amorphous-phase InGaZnO4, O atom (bonded to 2 In and 1 Ga; 3.27 Å from the defect) at an O vacancy holding one H (charge -1; as H on metal; the missing O was bonded to 2 Ga and 1 Zn; nearest metals Ga at 1.6 Å, Zn at 1.6 Å, Ga at 1.9 Å, Zn at 3.6 Å and Ga at 3.8 Å) / DFT-r2SCAN (remark: not checked against measurements; a learned potential made the glass; metals trap two of the electrons, and in HSE06 such forms are almost never as stable as charge +1; includes a lasting rearrangement of the glass; without the cell's charged background, about 0.2 eV higher per unit of positive charge; with the core hole its sign may differ) / initial-state O 1s core-level shift (CLS) from the mean O binding energy in the defect-free film -0.67 eV / initial-state chemical shift of the O 1s XPS binding energy from the same atom's defect-free value 0.12 eV